Computed values

- Cu2SrSi (space group No. 166), (10-11) facet, outermost layer Sr, subsurface Cu: r²SCAN WF 2.40 eV
- Sb17S27 (space group No. 1), (001) facet, outermost layer 0.5 S (out of 3 S), subsurface Sb: r²SCAN+rVV10 WF 4.66 eV
- IrY3 (space group No. 62), (010) facet, outermost layer Y, subsurface YIr: r²SCAN WF 2.88 eV
- Th6Mn23-type Fe23Zr6, (100) facet, outermost layer 4 Fe, subsurface 4 Fe and Zr: r²SCAN WF 3.99 eV
- CoFeY2Si2 (space group No. 115), (103) facet, outermost layer Si, subsurface Y (out of YFe), Co and Si: r²SCAN WF 3.25 eV
- Al4Cu3Co (space group No. 123), (100) facet, outermost layer 4 Al, subsurface CoCu3: r²SCAN WF 4.29 eV
- Zr2Te3 (space group No. 148), (10-10) facet, outermost layer Zr2Te3, subsurface Zr2Te3: r²SCAN+rVV10 WF 4.46 eV
- Tl3La5 (space group No. 140), (110) facet, outermost layer La2Tl2, subsurface 2 La: r²SCAN WF 3.24 eV
- CuZr6As2 (space group No. 189), (0001) facet, outermost layer Zr3Cu, subsurface Zr3As2: r²SCAN WF 3.44 eV
- Pd5As (space group No. 12), (001) facet, outermost layer half a layer of Pd, subsurface Pd: r²SCAN WF 4.41 eV
- GaCu2DySr2O7 (space group No. 46), (411) facet, outermost layer O, subsurface O (out of Cu2O5) and Sr: r²SCAN WF 4.36 eV
- Sc6MgIn (space group P4/mmm), (101) surface, ending in half a plane of ScMg over 2 Sc: r²SCAN WF 3.11 eV
- NiPdAs (space group P-62m), (0001) surface, ending in Ni3As2 over Pd3As: r²SCAN WF 5.08 eV
- GdTe2 (space group No. 129), (111) facet, outermost layer Gd, subsurface Te: r²SCAN+rVV10 WF 4.43 eV
- Y2NiRu (space group P4/mmm), (100) surface, ending in NiRu over 2 Y: r²SCAN WF 4.31 eV
- Al2Fe3B2 (space group No. 10), (10-1) facet, outermost layer Al, subsurface Fe: r²SCAN WF 4.37 eV
- CoSi3P3 (space group P21), (100) surface, ending in P over 2 Si: r²SCAN WF 5.19 eV
- Mg2PdGa2 (space group C2/m), (20-1) surface, ending in Mg over MgGa: r²SCAN WF 3.80 eV
- Sn4Pd2CaSr (space group No. 38), (010) facet, outermost layer Sn4Pd2CaSr, subsurface Sn4Pd2CaSr: r²SCAN WF 3.84 eV
- L12 InPt3, (110) facet, outermost layer PtIn, subsurface 2 Pt: r²SCAN WF 4.57 eV
- stannite-type CdCu2GeTe4, (110) facet, outermost layer Te, subsurface 2 Cu: r²SCAN+rVV10 WF 5.27 eV
- Sc5SiSe5 (space group No. 12), (001) facet, outermost layer Se, subsurface ScSe: r²SCAN WF 5.60 eV
- CaV4O10 (space group Pmm2), (001) surface, ending in 2 O over 2 V: r²SCAN WF 6.59 eV
- Al2Zr3O (space group No. 213), (110) facet, outermost layer 2 Zr, subsurface 2 Al: r²SCAN WF 3.73 eV